We ran DD-PBE0 on HSE06 geometries on Fe incorporated on the Ti sublattice (Fe_Ti) in anatase (O2Ti) (charge +2, spin 2, about Cs symmetry, nucleus: Fe with 6 O at 1.78 to 1.90 Å, part of the defect and with the most spin) (remark: transition-metal guests' couplings missed their lab check; a lower, rearranged state exists; the orbital term is left out, and may be large) and found that its ⁵⁷Fe isotropic HFC constant is -11.8 MHz and its anisotropic ⁵⁷Fe hyperfine coupling constant b (A∥ = a + 2b) is 0.46 MHz.

When a Pca2_1 HfO2 (001) slab in vacuum (6 cation layers) (polar axis c, 1×2 cell, with 2 × (OH⁻ added on the positive face and H⁺ added on the negative face), doped with 1 Nb for Hf and 1 N for O per 52 Å² cell, dopants in the outermost cation layer at the polarization's negative face) is calculated with PBEsol on r²SCAN+rVV10 geometries (remark: not checked against measurements; sensitive to the arrangement of H), the change in the vacuum level difference across the slab relative to the undoped slab (positively polarised face minus negatively polarised face) is -1.25 eV.

We ran ωB97M-V//PBE0-D3(BJ) on the gas-phase reaction AlH2(SiMe3) → AlH + SiHMe3 (remark: not checked against measurements) and found that its enthalpy of activation, ΔH‡, at T = 298 K for one step is 155.2 kJ/mol, its G_TS − G_reactants at 298 K and 1 bar, single step is 161 kJ/mol, its G_TS − G_reactants at 500 K and 1 bar, single step is 164 kJ/mol and its G_TS − G_reactants at 700 K and 1 bar, single step is 169 kJ/mol.

We ran rev-vdW-DF2 on the (111) surface of HfSi (space group Pnma) (outer planes as cut: Si/Hf/Si/Si at depths of 0.0/0.1/0.8/1.2 Å, axes: 6.9 × 3.8 × 5.2 Å) (remark: not checked against measurements) and found that its surface energy σ (at mid-range chemical potentials) is 2.37 J/m2, its surface energy σ (Si-poor limit) is 2.50 J/m2 and its surface energy σ (Si-rich limit) is 2.24 J/m2.

We ran rev-vdW-DF2 on an ordered monolayer of the sulfonic acid C12H26O3S (R-SO3H → RSO3* + ½ H2, R = dodecyl) on bare W(110) (remark: not checked against measurements; a small difference, which magnifies errors) and found that its grafting energy per additional molecule between grafting densities of 3.54 and 4.04 nm⁻² (negative = favourable) is -3.9 eV and its grafting energy per additional molecule between grafting densities of 4.04 and 4.72 nm⁻² (negative = favourable) is -3.9 eV.

We ran r2SCAN on polar orthorhombic (Pca21) HfO2 with Zr on 75% of the cation sites, with the dopants filling adjacent cation planes in turn, normal to the polar phase's b axis (stress-free, Zr24Hf8O64 cell, uniform polarization reversal with the polar and spacer layers swapping roles) (remark: not checked against measurements) and found that its reaction energy of polarization switching, E_final − E_initial, without dopant rearrangement is 0.0 meV per formula unit and its spontaneous polarization P_s (half the switched charge along c) is 51.9 μC cm⁻².

We ran LAK on r²SCAN geometries on an O atom (bonded to 2 In, 1 Ga and 1 Zn at 1.91 to 2.31 Å) in a-InGaZnO4 at a low density of 5.53 g/cm³ (defect-free, melt-quenched sample 5) (remark: such values missed their lab check; a learned potential made the glass) and found that its C_Q (e²qQ/h) of ¹⁷O is 1.71 MHz.

We ran rev-vdW-DF2 on an ordered monolayer of the phosphonic acid C6H7O3P (R-PO(OH)2 → RPO3H* + ½ H2, R = phenyl) on bare (0001)-oriented ruthenium surface (3.97 molecules/nm², 2 per cell) (remark: this kind of calculation missed its lab check; such tilts were far too large) and found that its avg. tail tilt vs. surface normal is 5.5 deg.